DFT results

Zr4Rh4BiSb3 [P-43m] by GGA-PBEsol => bulk modulus 148 GPa